First-principles data

* WC-type molybdenum monophosphide: DFT-PBEsol average DOS within approximately ±0.2 eV of the Fermi level 0.383 states/eV per atom, average Fermi velocity 6.331 10⁵ m/s
* monoclinic NiAl5 (P2/m), (001) face, 12.9 Å film: DFT-PBEsol (remark: doubtful: the cells may differ in a second way, such as a distortion that only some of them made, so their differences needn't come from the stated change) average DOS within approximately ±0.2 eV of the Fermi level 0.461 states/eV per atom